{"formula": "BaCrF6", "sg": "R-3m, no. 166", "case": "spins ferromagnetic", "xc": "SOGGA", "density of states within about 0.4 eV of the Fermi energy [states/eV per atom]": 0.507, "spin polarization around the Fermi energy [%]": 100, "largest local magnetic moment (spin contribution) [μB]": 1.911}
{"formula": "Mo3CAs", "sg": "Cmcm, no. 63", "case": "+0.5% biaxial strain in the (001) plane", "xc": "r²SCAN", "a-axis length [Å]": 3.148, "b [Å]": 10.99, "lattice constant c [Å]": 7.932, "mass per unit volume [g cm⁻³]": 9.069, "mean NN distance [Å]": 2.193, "minimum first-shell coordination distance d_min of Mo [Å]": 2.049}
{"formula": "tin ditelluride (SnTe2)", "sg": "P63mc, no. 186", "case": "+1.5% uniaxial strain along [0001]", "xc": "r2SCAN+D3(BJ)", "a-axis length [Å]": 4.141, "lattice constant c [Å]": 12.93, "mass per unit volume [g cm⁻³]": 6.469, "mean NN distance [Å]": 2.961, "minimum first-shell coordination distance d_min of Sn [Å]": 2.958, "longest Sn bond length in the first coordination shell [Å]": 2.968}
{"formula": "CaCo2AsP", "sg": "I4mm, no. 107", "xc": "HSE", "calculated band gap [eV]": 0.0}